DFT results

## free-standing rock-salt (Fm-3m) MgO(210) slab with 16 cation layers, (2×1) surface cell of 39 Å², 2 H₂O adsorbed per side
r2SCAN on r2SCAN+rVV10 geometries results
remark: not checked against measurements
energy relative to the bulk rock salt (Fm-3m) phase and free H2O at 0 K: 37.5 meV per cation